Computed values

F on O's site next to Mg on Hf's site in monoclinic HfO2 in P21/c (charge 0, spin 1/2, on the O site with 3 Hf at a mean 2.08 Å, about C1 symmetry, nucleus: Hf with 7 O at 2.04 to 2.23 Å, 2.23 Å from the atom with the most spin) was studied in DD-PBE0 on HSE06 geometries (remark: this charge is never the stable one; the isotropic part lacks core polarization), where its A_iso(¹⁷⁷Hf) equals -16.4 MHz and its axial part (A∥ − A_iso)/2 of the ¹⁷⁷Hf hyperfine tensor equals -0.59 MHz.
Al on Hf's site next to Ta on Hf's site in HfZrO4 in Pc (polar orthorhombic phase, Hf and Zr in alternate (001) planes, charge +1, spin 1/2, about C1 symmetry, nucleus: Hf with 7 O at 2.02 to 2.47 Å, 2.47 Å from the atom with the most spin) was studied in HSE06 (remark: the isotropic part lacks core polarization), where its A_iso(¹⁷⁷Hf) equals -9.12 MHz and its axial part (A∥ − A_iso)/2 of the ¹⁷⁷Hf hyperfine tensor equals 0.26 MHz.